HCOO(ads) → CO₂(ads) + H(ads) on the Ru(101̄1) surface by rev-vdW-DF2 (remark: this method missed its lab check) -> activation barrier from the adsorbed reactant 0.58 eV